Computed values

| Formula | Case | Theory | Remark | Result |
|---|---|---|---|---|
| reaction MoCp2Cl* → MoCp2* + Cl* on Mo(110) | - | RPBE//rev-vdW-DF2 | the barrier may be far too high, as the path may not begin at the reactant's lowest pose | activation barrier from the adsorbed reactant 0.15 eV |
| an extra V atom in amorphous Ta4N5 | relaxed from the largest voids, mean over sites | PBEsol on r²SCAN geometries | the same calculation in r2SCAN missed its lab check; a learned potential made the glass; the electronic state varies in some hops; the glass settled further at some sites; single hops understate the barrier to diffusion | barrier of the easiest single hop 1.08 eV; solution energy at the easiest hop's saddle (against bulk V) 0.60 eV |
| missing O atom with 2 H atoms added, near the boundary of amorphous Al2O3 on amorphous SiO2 | 2.1 Å into the a-Al2O3 from interface 1 | HISS | one site in one model; the passivant doesn't stay bonded at the defect; an unsure charge correction; the same calculation in HSE06 missed its lab check | transition level above valence band of amorphous Al2O3 (+4/+2) 2.78 eV |
| a free-standing (111) film of 5 cation layers cut from polar orthorhombic (Pca21) Hf0.5Zr0.5O2 | polar axis c, Hf and Zr in alternate planes, with 1 × (O added as a peroxide) on each face per 45 Å² cell | r²SCAN on r²SCAN+rVV10 geometries | not checked against measurements | energy of the crystal that it was cut from relative to the bulk monoclinic (P21/c) phase 54.6 meV per cation; vacuum level at the polarization's positive face minus that at its negative face -1.89 eV |
| aqueous SiF2O(SiH2O)2 + H3PO4 ring-opening reaction (Si–O scission at SiF2-O, cluster model of strained SiO2) | 1 M etchant, 3 more waters treated explicitly, associative channel | r²SCAN-D4/SMD//B3LYP-D4 | this method missed its lab check; in ωB97M-V/SMD it lies below a neighboring minimum, so is no barrier from that side | Gibbs energy of the first transition state relative to the separated reactants (Si-O forms, 25 °C) 31.6 kJ/mol |
| adsorbed H2O + adsorbed Cl → adsorbed HCl + adsorbed OH on Si-terminated TaSi2(10-12) | - | harmonic transition-state theory on RPBE//rev-vdW-DF2 | - | log10 of the forward rate constant in s⁻¹ (200 °C, per site at unit coverages) 9.0; log10 of the forward rate constant in s⁻¹ (300 °C, per site at unit coverages) 9.6; log10 of the forward rate constant in s⁻¹ (400 °C, per site at unit coverages) 9.9; log10 of the backward rate constant in s⁻¹ (300 °C, per site at unit coverages) 10.9 |
| the gas-phase dissociation [MgF2]2 → MgF2 + MgF2 | - | r²SCAN-D4//ωB97X-D3(BJ) | not checked against measurements | bond dissociation energy at 0 K 2.61 eV |
| hydroxyl-terminated α-Al2O3(0001) at a bridging OH coverage of 15.3 nm⁻² | surface O atom (bonded to H and 2 Al, and to Ti of the adsorbate; donating 2 H bonds to O; level with the adsorbate-free surface's top heavy atom; O-Al 1.86 to 2.02 Å, O-adsorbate Ti 2.20 Å) beside the adsorbed product of the step O-H* + TiCl4 → O-TiCl3* + HCl, at a coverage of 0.73/nm² | r²SCAN+rVV10 | the product may have lower forms | bond length O-H 0.98 Å; shortest hydrogen-bond length from H to its acceptor (donated to O) 2.05 Å |